First-principles data

Task: estimate the SevenNet-0+D3(BJ) (machine-learned potential) result for Na substituting for Zn in ilmenite-type ZnSnO3 [R-3] (1 in 8).
Answer: substitutional energy 0.28 eV

Q: What does HSE06 give for a (10-11)-oriented surface of rhombohedral Ta-Mo compound Ta2Mo5 [#166] (7.6 Å slab)?
A: The density of states within about 0.2 eV of the Fermi energy is 0.647 states/eV per atom.

Task: estimate the PET-OMat-S (machine-learned potential) result for tetragonal platinum lead phosphide (Pt5PbP) [#123].
Answer: atomic volume 16.8 Å^3/atom

Q: What does HISS give for a chlorine dopant on an oxygen site (Cl_O) (site 2 of 3) in monoclinic lanthanum tungsten oxide (La2WO6) [#14] (4.17% Cl-doped) (remark: doubtful: differences from other cells or methods may come from unequal k-meshes, smearings or other settings)?
A: The highest spin magnetic moment among all atomic sites is 0.478 Bohr magnetons.

Q: What does HSE06 give for Au substituting for Ag in NaAg3S2 [Fd-3m] (1 in 12)?
A: The unit cell dimension a is 12.53 Å, the mean dopant–neighbour distance over the 2 closest atoms is 2.347 Å and the relative change in mean atomic volume is 0.305 %.

Q: What does r2SCAN+rVV10 give for a nickel dopant on a silicon site (Ni_Si) in monoclinic Ag2ZnSiO4 [#7] (1 of 4 replaced)?
A: The total magnetization of the cell is 4 Bohr magnetons and the highest spin magnetic moment among all atomic sites is 1.959 Bohr magnetons.

Q: What does PBEsol give for a phosphorus dopant on a selenium site (P_Se) in hexagonal silver selenide (Ag5Se) [#189] (1 of 6 replaced)?
A: The density of states within about 0.4 eV of the Fermi energy is 0.187 states/eV per atom.

Q: What does vdW-DF-C09 give for tetragonal W2S5O [#139]?
A: The ΔEf is -0.49 eV per atom.

Q: What does HSE06 give for the (11-20) surface of HgZnO2 [R-3m] (9.6 Å film)?
A: The electron affinity χ is 3.75 eV.

Task: estimate the r2SCAN+D3(BJ)-ATM result for orthorhombic ordered Rb0.5K0.5C [#62].
Answer: hole eff. mass (directional harmonic avg.) 2.294 mₑ

Task: estimate the HISS result for Hf substituting for Nb (15-fold site) in Nb5AlSn2 [C2/c] (1 in 20) (remark: doubtful: the cells may differ in a second way, such as a distortion that only some of them made, so their differences needn't come from the stated change).
Answer: density of states within about 0.4 eV of the Fermi energy 0.407 states/eV per atom

Task: estimate the HSE06 result for a (101)-oriented surface of tetragonal barium rhodium boride (BaRh2B2) [#139] (7.3 Å slab).
Answer: work function Φ 3.80 eV

Task: estimate the HSEsol result for tetragonal lutetium bismuth oxide (Lu2BiO2) [#139].
Answer: density of states within about 0.2 eV of the Fermi energy 0.096 states/eV per atom

Q: What does HISS give for a tungsten dopant on a molybdenum site (W_Mo) (next to 4 S and 2 Te) in a sheet of ordered MoS1.5Te0.5 (1 of 12 replaced) (remark: doubtful)?
A: The electron affinity χ is 4.73 eV.

Q: What does r²SCAN give for a neutral gallium-on-scandium antisite (Ga_Sc) (site 1 of 2) in rhombohedral scandium gallium aluminum nitride (Sc2Ga2AlN5) [#160] (simulation box of 40 atoms)?
A: The average outward breathing displacement of the defect's nearest neighbours is -0.040 Å and the maximum change in position of a host atom is 0.049 Å.

Q: What does PET-OMat-S (machine-learned potential) give for the (10-10) surface of Rb2NaRhCl6 [P-3m1] (12.0 Å film)?
A: The specific surface energy is 0.08 J/m^2.